Formula & Symmetry & Case & expt. & Method & Formation energy per atom [eV atom⁻¹] \\
\hline
triclinic BiCoO3 & P1, #1 & - & - & r²SCAN+U & -1.21 \\
LuCu3 & Cmcm & no spin & - & PBE & -0.21 \\
orthorhombic VRe5B3 & Fmm2, #42 & - & - & r2SCAN & -0.35 \\
hexagonal GdIrSn & P-62m, #189 & - & - & PBE & -0.82 \\
TlAg4CuSe3 & Aem2 & - & - & r2SCAN & -0.19 \\
tetragonal KF2 & I4/mcm, #140 & - & - & PBE0 & -1.84 \\
orthorhombic VCl2 & Pnnm, #58 & - & VCl2 (P-3m1): formation enthalpy = -452 kJ/mol (298 K) & r²SCAN+rVV10 & -1.75 \\
tetragonal RhZr3Te2 & P4mm, #99 & - & - & rev-vdW-DF2 & -0.68 \\
monoclinic BaGdMo2O6 & P2_1, #4 & - & - & r²SCAN+U & -2.73 \\
trigonal NaCaCrF6 & P312, #149 & - & - & r²SCAN+U & -3.46 \\
monoclinic HAsO3 & Cm, #8 & - & - & r²SCAN+rVV10 & -1.19 \\
tetragonal LuTiSi & P4/nmm, #129 & - & - & PBE & -0.67 \\
SnP3 & R-3m & - & - & optB86b-vdW & -0.05 \\
Ba3InO4Cl & P-43m & - & - & r2SCAN & -2.41 \\
Eu2Pt2In & C2/c & - & - & PBE & -0.92 \\
rhombohedral Gd2Ru6Zn11 & R-3m, #166 & - & - & r2SCAN & -0.21 \\
orthorhombic K2BaMgBi2 & Pmc2_1, #26 & - & - & r²SCAN+rVV10 & -0.77 \\
monoclinic Fe3MoO6 & P2_1, #4 & - & - & r²SCAN+U & -1.70 \\
Ba3CoO4 & R-3c & - & - & r2SCAN & -2.43 \\
tetragonal Rb4OI2 & I4/mmm, #139 & - & - & PBE & -1.30 \\
monoclinic Li4VO4F & P2_1, #4 & - & - & r2SCAN & -2.67 \\
Ca2TiGeO6 & R3 & - & - & HSE06 & -2.75 \\
cubic WFeSn & F-43m, #216 & - & - & r²SCAN+rVV10 & 0.31 \\
orthorhombic NaY(CO3)2 & Pmc2_1, #26 & - & - & r2SCAN & -2.27 \\